Calculated properties

CdAs2 (space group I4122), electrons / PBEsol on HSE06 bands with spin–orbit coupling / total DOS mass m$_{d}$* at room temperature: 0.29 m₀ / band-edge effective density of states at room temperature: 0.40 ×10¹⁹ per cm³ / modeled Seebeck coefficient at a carrier concentration of 1 × 10¹⁸ cm⁻³ and 300 K: -340 uV/K / PF_max (model, 300 K): 17 μW/(cm K²) / high-frequency dielectric constant: 13.2 / static relative permittivity: 19.3
delafossite AgAlO2 (space group R-3m), electrons / PBEsol on HSE06 bands / total DOS mass m$_{d}$* at room temperature: 0.65 m₀ / band-edge effective density of states at room temperature: 1.3 ×10¹⁹ per cm³ / modeled Seebeck coefficient at a carrier concentration of 1 × 10¹⁸ cm⁻³ and 300 K: -390 uV/K / PF_max (model, 300 K): 8.4 μW/(cm K²) / high-frequency dielectric constant: 5.10 / static relative permittivity: 9.7
GaAl3Sb4 (space group P-43m), holes / PBEsol on HSE06 bands with spin–orbit coupling / total DOS mass m$_{d}$* at room temperature: 0.56 m₀ / band-edge effective density of states at room temperature: 1.0 ×10¹⁹ per cm³ / modeled Seebeck coefficient at a carrier concentration of 1 × 10¹⁸ cm⁻³ and 300 K: 370 uV/K / PF_max (model, 300 K): 26 μW/(cm K²) / high-frequency dielectric constant: 11.4 / static relative permittivity: 12.7
A-type yttria, positive charge carriers (holes) / PBEsol on HSE06 bands / total DOS mass m$_{d}$* at room temperature: 1.1 m₀ / band-edge effective density of states at room temperature: 2.9 ×10¹⁹ per cm³ / modeled Seebeck coefficient at a carrier concentration of 1 × 10¹⁸ cm⁻³ and 300 K: 460 uV/K / PF_max (model, 300 K): 2.9 μW/(cm K²) / high-frequency dielectric constant: 3.90 / static relative permittivity: 20.7
GaP (gallium phosphide), n-type conduction / PBEsol on HSE06 bands (remark: The power factor isn't converged with the carriers' mesh of wavevectors) / total DOS mass m$_{d}$* at room temperature: 1.4 m₀ / band-edge effective density of states at room temperature: 4.0 ×10¹⁹ per cm³ / modeled Seebeck coefficient at a carrier concentration of 1 × 10¹⁸ cm⁻³ and 300 K: -470 uV/K / PF_max (model, 300 K): 48 μW/(cm K²) / high-frequency dielectric constant: 9.40 / static relative permittivity: 11.5
Al$_{4}$Sb$_{3}$As (space group P-43m), n-type conduction / PBEsol on HSE06 bands with spin–orbit coupling / total DOS mass m$_{d}$* at room temperature: 0.19 m₀ / band-edge effective density of states at room temperature: 0.20 ×10¹⁹ per cm³ / modeled Seebeck coefficient at a carrier concentration of 1 × 10¹⁸ cm⁻³ and 300 K: -230 uV/K / PF_max (model, 300 K): 22 μW/(cm K²) / high-frequency dielectric constant: 10.0 / static relative permittivity: 11.5
stannite-type copper zinc germanium sulfide, n-type conduction / PBEsol on HSE06 bands with spin–orbit coupling / total DOS mass m$_{d}$* at room temperature: 0.21 m₀ / band-edge effective density of states at room temperature: 0.24 ×10¹⁹ per cm³ / modeled Seebeck coefficient at a carrier concentration of 1 × 10¹⁸ cm⁻³ and 300 K: -250 uV/K / PF_max (model, 300 K): 10 μW/(cm K²) / high-frequency dielectric constant: 7.50 / static relative permittivity: 10.0
CuAu-ordered GaAlAs$_{2}$, n-type conduction / PBEsol on HSE06 bands with spin–orbit coupling / total DOS mass m$_{d}$* at room temperature: 0.29 m₀ / band-edge effective density of states at room temperature: 0.39 ×10¹⁹ per cm³ / modeled Seebeck coefficient at a carrier concentration of 1 × 10¹⁸ cm⁻³ and 300 K: -290 uV/K / PF_max (model, 300 K): 30 μW/(cm K²) / high-frequency dielectric constant: 9.50 / static relative permittivity: 11.5
alpha-quartz SiO2 (space group P3221), holes / PBEsol on HSE06 bands with spin–orbit coupling (remark: At their thermal speed the carriers would travel less than 0.5 nm between collisions, so transport in bands, which the calculation assumes, doesn't hold) / total DOS mass m$_{d}$* at room temperature: 11 m₀ / band-edge effective density of states at room temperature: 87 ×10¹⁹ per cm³ / modeled Seebeck coefficient at a carrier concentration of 1 × 10¹⁸ cm⁻³ and 300 K: 750 uV/K / PF_max (model, 300 K): 6.6 μW/(cm K²) / high-frequency dielectric constant: 2.30 / static relative permittivity: 4.5
chalcopyrite silver thiogallate, n-type conduction / PBEsol on HSE06 bands / total DOS mass m$_{d}$* at room temperature: 0.19 m₀ / band-edge effective density of states at room temperature: 0.21 ×10¹⁹ per cm³ / modeled Seebeck coefficient at a carrier concentration of 1 × 10¹⁸ cm⁻³ and 300 K: -250 uV/K / PF_max (model, 300 K): 5.4 μW/(cm K²) / high-frequency dielectric constant: 6.00 / static relative permittivity: 9.0
ceria (cerium dioxide) (space group Fm-3m), positive charge carriers (holes) / PBEsol on HSE06 bands / total DOS mass m$_{d}$* at room temperature: 7.5 m₀ / band-edge effective density of states at room temperature: 51 ×10¹⁹ per cm³ / modeled Seebeck coefficient at a carrier concentration of 1 × 10¹⁸ cm⁻³ and 300 K: 690 uV/K / PF_max (model, 300 K): 45 μW/(cm K²) / high-frequency dielectric constant: 5.90 / static relative permittivity: 28.2
ZrO2 (space group Pca21), electrons / PBEsol on HSE06 bands with spin–orbit coupling / total DOS mass m$_{d}$* at room temperature: 6.4 m₀ / band-edge effective density of states at room temperature: 41 ×10¹⁹ per cm³ / modeled Seebeck coefficient at a carrier concentration of 1 × 10¹⁸ cm⁻³ and 300 K: -670 uV/K / PF_max (model, 300 K): 8.5 μW/(cm K²) / high-frequency dielectric constant: 4.80 / static relative permittivity: 26.4
2H-YCuO2 (space group P63/mmc), electrons / PBEsol on HSE06 bands / total DOS mass m$_{d}$* at room temperature: 1.8 m₀ / band-edge effective density of states at room temperature: 5.9 ×10¹⁹ per cm³ / modeled Seebeck coefficient at a carrier concentration of 1 × 10¹⁸ cm⁻³ and 300 K: -510 uV/K / PF_max (model, 300 K): 8.7 μW/(cm K²) / high-frequency dielectric constant: 4.10 / static relative permittivity: 10.5